DFT results

Calculations on the Sr₂LaAl₂O₇ (101) surface (space group I4/mmm) with r²SCAN yield a surface energy γ of 0.93 J m-2. With HSE06, as a correction to r2SCAN+rVV10, we obtain for a (001) slab of SbO(AsO₄) (space group P4/n) an ionization energy (HSE06) of 9.40 eV and a depth of the HSE06 conduction band edge below the vacuum level at the most stable surface of 5.86 eV. Calculations on beta-trisilicon tetranitride with r2SCAN+rVV10 yield a bulk modulus B of 257 GPa. In experiments on Si3N4 (P63/m), the bulk modulus is 234 GPa (β). With r²SCAN, we obtain for the Cu₁₃Be₃Ge₂ (112̄0) surface (space group P6̄m2) a surface energy γ of 1.36 J m-2. With r²SCAN, we obtain for Sc₄ZrN₅ (space group I4/mmm) a bulk modulus B of 225 GPa. Calculations on Y₃BiO₇ (space group Pnma) with r²SCAN yield a bulk modulus B of 129 GPa. With r2SCAN+rVV10, we obtain for BaPaN₂ (space group P6₃/mmc) an average volume per atom of 18.2 A^3/atom. Calculations on sodium aluminum dioxide (NaAlO₂) (space group Pnma) with r2SCAN+rVV10 yield a shear modulus μ of 49 GPa and a Young's modulus of 126 GPa. Calculations on FeCr7N16 (space group P-6m2) with r²SCAN yield a density ρ of 5.68 g/cm^3 and an energy relative to competing phases of 281 meV/atom. With r²SCAN, we obtain for Sc₃Ti₂Ge₃ (space group Cmcm) (remark: the magnetic order is undecided) a magnetization M of 0.25 μB per atom. Calculations on Ti₄Ge₂N₃ (space group Cmce) with r²SCAN yield a density ρ of 5.85 g/cm^3, an energy relative to competing phases of 111 meV/atom, a cohesive energy of 5.88 eV atom⁻¹ and a DOS at the Fermi level of 0.38 per eV per atom. Calculations on LiMgPdSn-type MnFeCoSi with r²SCAN yield an enthalpy of formation of -0.31 eV atom⁻¹. Calculations on ScPtGa₂ (space group Cmcm) with r²SCAN yield a theoretical Eg of 0.00 eV. Calculations on half-Heusler PrNiBi (compare: mixture) with BEEF-vdW against the same mixture relaxed again yield an E(compound) − E(competing-phase mixture) in BEEF-vdW of -10 meV/atom. Calculations on PbTh₃O₈ (space group I4̄3m) with r²SCAN yield a bulk modulus B of 177 GPa. With r²SCAN, we obtain for MoTeO₆ (space group R3̄) a bulk modulus B of 78 GPa. Calculations on CaGeN₂ (space group Pca2₁) with r2SCAN+U ΔSCF, scaled to measurement yield an estimated energy of the first Ce³⁺ 4f–5d absorption band of 2.40 eV. With r²SCAN, we obtain for As2S9 (space group R32) a shear modulus μ of 1 GPa and a Young's modulus of 3 GPa. Calculations on Rb₂CaSiO₄ (space group Pca2₁) with r²SCAN yield a density ρ of 3.56 g/cm^3, an energy relative to competing phases of 17 meV/atom and a cohesive energy of 5.12 eV atom⁻¹. With LDA, we obtain for interstitial H in SrRh6SbAs3 (space group P-6m2) a binding energy for single-H insertion of -0.29 eV, a relaxation volume Ω_rel of an interstitial hydrogen atom of 2.7 Å³ and a change in total magnetization of the cell upon insertion of one H atom of 0.00 μB. With r2SCAN+rVV10, we obtain for Bi₁₀MnTe₇ (space group C2/m) an exfoliation energy of 27.4 meV/Å² and an exfoliation energy E_exf (dispersion term omitted) of 10.6 meV/Å². With r²SCAN, we obtain for Al2F7 (space group R3m) a magnetization M of 0.00 μB per atom. Calculations on CoNiSn₃ (space group P3̄m1) with r²SCAN yield a density ρ of 8.50 g/cm^3, an energy relative to competing phases of 71 meV/atom, a cohesive energy of 3.81 eV atom⁻¹ and a DOS at the Fermi level of 0.45 per eV per atom. Calculations on niobium oxide trifluoride (NbOF₃) (space group Imm2) with HSE yield a theoretical direct band gap of 5.67 eV and a theoretical energy gap including spin-orbit interaction of 5.23 eV. Calculations on Fe₅Al₆ (space group Immm) with r²SCAN yield an enthalpy of formation of -0.20 eV atom⁻¹. Calculations on Ta₂Se (space group P4/nmm) with r2SCAN+D4 yield an exfoliation energy of 25.4 meV/Å² and an exfoliation energy E_exf (dispersion term omitted) of 9.2 meV/Å². Calculations on L10 CoNi with r²SCAN yield a shear modulus μ of 91 GPa and a Young's modulus of 240 GPa. In experiments on CoNi (fcc, Fm-3m), the shear modulus is 69.6 GPa and the Young's modulus is 183.4 GPa (tensile test). With r²SCAN, we obtain for MnPd₁₂Bi₃ (space group P4/mmm) (remark: the magnetic order is undecided) a maximum local magnetic moment of 4.28 μB, a volume magnetization μ0M of 0.22 T, a magnitude of the spin polarization at the Fermi level of 6 % and an energy of the lowest non-ferromagnetic order relative to the ferromagnetic state of 1 meV per magnetic atom. With r2SCAN+rVV10, we obtain for WTeSe (space group P6₃mc) a density ρ of 9.40 g/cm^3 and a cohesive energy of 4.85 eV atom⁻¹. With r²SCAN, we obtain for the Nb₂Ni₅Cu (001) surface (space group Pm) a r²SCAN adsorption energy of H of -0.71 eV, a r²SCAN adsorption energy of N of -0.99 eV and a r2SCAN adsorption energy of H relative to that of N of 0.28 eV. With G0W0 from r2SCAN, we obtain for post-perovskite CaPtO₃ (start: r²SCAN) a lowest direct r2SCAN+G0W0 bandgap of 3.19 eV and a direct QP gap minus fundamental QP gap (G_0W_0 from r2SCAN) of 0.15 eV. With HSE, we obtain for CaLaAlSiN4 (space group P21) a theoretical direct band gap of 4.38 eV, a theoretical energy gap including spin-orbit interaction of 4.27 eV, a density ρ of 4.43 g/cm^3 and an energy relative to competing phases of 49 meV/atom.